{"formula": "trigonal PbCuF6", "sg": "P-31c, #163", "xc": "r²SCAN", "density [g/cm³]": 5.892, "mean distance to the nearest neighbour [Å]": 1.985, "lattice constant a [Å]": 5.094, "lattice constant c [Å]": 9.652, "mean distance from the Pb site to its 6 nearest neighbours [Å]": 2.107}